First-principles data

## reduced-density amorphous InGaZnO4 (ρ = 4.75 g cm⁻³), O atom (bonded to 2 In and 1 Ga; 3.98 Å from the defect) at an O vacancy (charge +2; the missing O was bonded to 1 In, 1 Ga and 1 Zn; nearest metals In at 2.4 Å, Zn at 2.5 Å, Ga at 3.0 Å, Ga at 3.4 Å and Zn at 3.8 Å)
HSE06 on r2SCAN geometries results
remark: such values missed their lab check; a learned potential made the glass; includes a lasting rearrangement of the glass
quadrupole coupling C_Q of ¹⁷O: 5.09 MHz